r2SCAN with spin-orbit coupling run on LiCaBi [Pnma] finished: valence-band-edge spin splitting calculated with r²SCAN = 0.000 meV, r2SCAN-calculated Rashba SOC parameter α of the VB edge = 0.00 eV Å, r2SCAN spin splitting at the conduction band minimum = 0.000 meV, Rashba parameter at the conduction band minimum (r2SCAN) = 0.00 eV Å, valley splitting energy at the top of the valence band with the r2SCAN meta-GGA = 0.000 meV
r2SCAN with spin-orbit coupling run on Li2ZrI6 [R-3] finished: valence-band-edge spin splitting calculated with r²SCAN = 0.000 meV, r2SCAN-calculated Rashba SOC parameter α of the VB edge = 0.00 eV Å, r2SCAN spin splitting at the conduction band minimum = 0.000 meV, Rashba parameter at the conduction band minimum (r2SCAN) = 0.00 eV Å, valley splitting energy at the top of the valence band with the r2SCAN meta-GGA = 0.000 meV
r2SCAN with spin-orbit coupling run on TlLaOF2 [P4/nmm] finished: valence-band-edge spin splitting calculated with r²SCAN = 0.000 meV, r2SCAN-calculated Rashba SOC parameter α of the VB edge = 0.00 eV Å, r2SCAN spin splitting at the conduction band minimum = 0.000 meV, Rashba parameter at the conduction band minimum (r2SCAN) = 0.00 eV Å, valley splitting energy at the top of the valence band with the r2SCAN meta-GGA = 0.000 meV
r2SCAN with spin-orbit coupling run on SrZnOS [P63mc] finished: valence-band-edge spin splitting calculated with r²SCAN = 2 meV, r2SCAN-calculated Rashba SOC parameter α of the VB edge = 0.09 eV Å, uniaxial share of the spin texture around the valence band maximum, calculated with r2SCAN = 50 %, overall weight of one spin axis in the VB-edge spin texture with the r2SCAN meta-GGA = 49 %, r2SCAN spin splitting at the conduction band minimum = 0.000 meV
r2SCAN with spin-orbit coupling run on BaCaSn [Pnma] finished: valence-band-edge spin splitting calculated with r²SCAN = 0.000 meV, r2SCAN-calculated Rashba SOC parameter α of the VB edge = 0.00 eV Å, r2SCAN spin splitting at the conduction band minimum = 0.000 meV, Rashba parameter at the conduction band minimum (r2SCAN) = 0.00 eV Å, valley splitting energy at the top of the valence band with the r2SCAN meta-GGA = 0.000 meV
r2SCAN with spin-orbit coupling run on Rb2Sn2O3 [Cmcm] finished: valence-band-edge spin splitting calculated with r²SCAN = 0.000 meV, r2SCAN-calculated Rashba SOC parameter α of the VB edge = 0.00 eV Å, r2SCAN spin splitting at the conduction band minimum = 0.000 meV, Rashba parameter at the conduction band minimum (r2SCAN) = 0.00 eV Å, valley splitting energy at the top of the valence band with the r2SCAN meta-GGA = 0.000 meV
r2SCAN with spin-orbit coupling run on CaPoO3 [Pnma] finished: valence-band-edge spin splitting calculated with r²SCAN = 0.000 meV, r2SCAN-calculated Rashba SOC parameter α of the VB edge = 0.00 eV Å, r2SCAN spin splitting at the conduction band minimum = 0.000 meV, Rashba parameter at the conduction band minimum (r2SCAN) = 0.00 eV Å, valley splitting energy at the top of the valence band with the r2SCAN meta-GGA = 0.000 meV
r2SCAN with spin-orbit coupling run on W2Se2IBr [P-4m2] finished: valence-band-edge spin splitting calculated with r²SCAN = 19 meV, r2SCAN-calculated Rashba SOC parameter α of the VB edge = 0.17 eV Å, uniaxial share of the spin texture around the valence band maximum, calculated with r2SCAN = 50 %, overall weight of one spin axis in the VB-edge spin texture with the r2SCAN meta-GGA = 50 %, r2SCAN spin splitting at the conduction band minimum = 1 meV